Li2 Nb5 O16 Ta1 (P1) by DFT-PBEsol -> calculated energy band gap 3.0 eV
Ga1 Pt1 Sr1 Y1 (Amm2), at the lattice parameters of CaYPtGa by DFT-r2SCAN -> calculated energy band gap 0.0 eV
Na3RbAg2Bi2 (Pm) by DFT-HSE06 -> calculated energy band gap 0.7 eV
I4 In1 Na1 Rb2 (P2/m) by MVS -> calculated energy band gap 3.2 eV
Ga1 O3 Sc1 (Pcca) by DFT-HSE06 -> calculated energy band gap 5.4 eV
NaAlSe2 (C2), +2.4% uniaxial strain along [010] by RS-DDH -> calculated energy band gap 5.0 eV
Si1 Ti3 (Pm-3n) by DFT-r2SCAN -> calculated energy band gap 0.0 eV
In1 O8 W2 Y1 (P-3m1) by evGW0@r2SCAN -> calculated energy band gap 7.0 eV